Computed values

With PBEsol+DMFT at 600 K with a fixed double counting, paramagnetic, we obtain for Fe5Co3Ni2 (P4/mmm) a paramagnet's gap by DMFT of 0.0 eV, a largest instantaneous local moment along one axis by DMFT of 2.69 μB and a paramagnet's largest lasting local moment along one axis by DMFT of 2.45 μB.
With r2SCAN+U, we obtain for α-MnMoO4-type chromium orthovanadate a largest atomic moment of 2.34 μB, a magnetisation of 0.00 T and a lead of parallel spins over the best other order of -3 meV per magnetic atom. Experimentally, CrVO4 (Cmcm) has an ordered moment of 2.1 μB (for Cr, 4.2 K).
Calculations on trigonal TiSnAs₂ (P-3m1) (NSP calculation) with r2SCAN+rVV10 yield a density of 6.43 g/cm³, a cohesive energy of 4.09 eV/atom and a states at Fermi level of 0.506 per eV per atom.
With r2SCAN+rVV10, we obtain for monoclinic CuHgPCl (P2₁/c) an energy above competing phases of 73 meV/atom and a cohesive energy of 2.80 eV/atom.
With r2SCAN, we obtain for orthorhombic Ti₁₇CrAl₆ (Amm2) a formation energy of -0.27 eV per atom.
With r2SCAN, we obtain for Er2LuC2 (P3m1) a formation energy of -0.49 eV per atom.
With r2SCAN+rVV10, we obtain for tetragonal In₃GaSb₄ (I-42m) a volume of 33.0 Å³ per atom.
With r2SCAN, we obtain for Sr2MnO3 (Immm) a volume of 14.7 Å³ per atom.
With r2SCAN, we obtain for monoclinic strontium dicarbide (C2/c) a formation energy of -0.04 eV per atom. In experiments on SrC2 (tetragonal, I4/mmm), the formation enthalpy is -75 kJ/mol (298.15 K).
Calculations on the (102) surface plane of tetragonal AgMn₂InTe₄ (I-42m) with r2SCAN+rVV10 yield an ionization potential of 5.55 eV.
With r2SCAN+U, we obtain for orthorhombic Fe₂ZrO₅ (Cmcm) a theoretical band gap of 2.65 eV.
With r2SCAN, we obtain for YThFe2Rh2GeSi3 (P4mm) a net magnetic moment of 0.54 μB per atom.
Calculations on monoclinic cobalt diphosphide (P2₁/c) with r2SCAN yield a density of 5.17 g/cm³, a cohesive energy of 4.29 eV/atom and a states at Fermi level of 0.286 per eV per atom. When CoP2 (monoclinic, P21/c) is measured, the density is 5.08 g/cm³ (300 K).
With AMSET (on r2SCAN's bands), we obtain for tetragonal LiCd₂InTe₄ (I-42m) a mobility of electrons in the cell of 253.5 cm²/(V s) and a mobility of holes in the cell of 33.8 cm²/(V s).
With r2SCAN, we obtain for tetragonal SrFeAsO (P4/nmm) a theoretical band gap of 0.00 eV.
With r2SCAN, we obtain for tetragonal Al₂SiSe (I-42d) a volume of 23.4 Å³ per atom.